Simulation summary

When LiNi3Cu3Ga in Amm2 is calculated with r2SCAN, the D(E) averaged from about 0.2 eV below to about 0.2 eV above EF is 0.511 states/eV per atom. When LuCoMnO4 in R3m (-4.5% biaxial strain in the (0001) plane, other dimensions held) is calculated with WC, the D(E) averaged from about 0.2 eV below to about 0.2 eV above EF is 0.365 states/eV per atom, the degree of spin polarisation around EF is -78.17 % and the largest atomic spin magnetic moment is 3.402 μB. We ran RPBE on SiC in Pmma (at 4 GPa) and found that its D(E) averaged from about 0.2 eV below to about 0.2 eV above EF is 0.189 states/eV per atom and its average vF is 8.311 10⁵ m/s. When NiCu3 in Pm-3m (on the lattice of PtCu3) is calculated with PBE (remark: doubtful), the D(E) averaged from about 0.2 eV below to about 0.2 eV above EF is 0.608 states/eV per atom. We ran PBEsol on AgCu2Sn in Amm2 (-1.5% biaxial strain in the (100) plane) and found that its D(E) averaged from about 0.2 eV below to about 0.2 eV above EF is 0.263 states/eV per atom and its strain energy is 3.583 meV per atom. When Na2H2NI in Pm is calculated with PBE, the D(E) averaged from about 0.2 eV below to about 0.2 eV above EF is 0.121 states/eV per atom. We ran PBE on alpha-Ta2C in P-3m1 (-1% biaxial strain in the (0001) plane) and found that its D(E) averaged from about 0.2 eV below to about 0.2 eV above EF is 0.230 states/eV per atom, its average vF is 4.412 10⁵ m/s, its strain energy is 5.116 meV per atom and its mean in-plane stress σ∥ (positive = tensile) is -5.751 GPa. We ran RPBE on AlCu3 in Pmm2 and found that its D(E) averaged from about 0.2 eV below to about 0.2 eV above EF is 0.279 states/eV per atom. When Ga4NP2As in Amm2 (at 8 GPa) is calculated with RPBE, the D(E) averaged from about 0.2 eV below to about 0.2 eV above EF is 0.073 states/eV per atom. We ran r2SCAN on HfV2C2Si in P3m1 and found that its D(E) averaged from about 0.2 eV below to about 0.2 eV above EF is 0.596 states/eV per atom. We ran TPSS on gamma-TiH in P42/mmc (+1.2% biaxial strain in the (001) plane) and found that its D(E) averaged from about 0.2 eV below to about 0.2 eV above EF is 0.546 states/eV per atom and its average vF is 2.631 10⁵ m/s. We ran PBEsol on Li2Ta2P3Cl3 in Amm2 and found that its D(E) averaged from about 0.2 eV below to about 0.2 eV above EF is 0.356 states/eV per atom. When CSi3 in P3m1 (+1% biaxial strain in the (0001) plane, other dimensions held) is calculated with r²SCAN+rVV10, the D(E) averaged from about 0.2 eV below to about 0.2 eV above EF is 0.140 states/eV per atom. When SnWS4 in P2/m is calculated with r²SCAN+rVV10 (remark: doubtful), the D(E) averaged from about 0.2 eV below to about 0.2 eV above EF is 0.243 states/eV per atom. We ran PBEsol on Li2Pt in P6_3/mmc and found that its D(E) averaged from about 0.2 eV below to about 0.2 eV above EF is 0.152 states/eV per atom. We ran PBEsol on Ga3AlPBi3 in Cm and found that its D(E) averaged from about 0.2 eV below to about 0.2 eV above EF is 0.091 states/eV per atom.